DFT results

## rutile-type SnO2(110) slab with 7.0 HBr per nm² adsorbed on its originally bare surface, in-plane supercell area: 1.29 nm2
r²SCAN+rVV10 results
remark: a rebuilt layer, which a real surface needn't reach; from a provisional projection; sensitive to the slab's thickness
mean H-O ICOHP (added H bonded to 1 O): -7.81 eV
mean H-O bond order ICOBI (added H bonded to 1 O): 0.62

## rearranged bare monoclinic ZrO2(001) after adsorption of 8.4 HBr/nm², in-plane supercell area: 1.07 nm2
r²SCAN+rVV10 results
remark: a rebuilt layer, which a real surface needn't reach; from a provisional projection
mean H-O ICOHP (added H bonded to 1 O): -8.93 eV
mean H-O bond order ICOBI (added H bonded to 1 O): 0.72

## tetragonal SrTiO3(001) (TiO2 termination), clean at the outset, carrying 5.0 adsorbed HF per nm², in-plane supercell area: 1.21 nm2
r²SCAN+rVV10 results
remark: a rebuilt layer, which a real surface needn't reach; from a provisional projection
mean H-O ICOHP (added H bonded to 1 O): -9.13 eV
mean H-O bond order ICOBI (added H bonded to 1 O): 0.76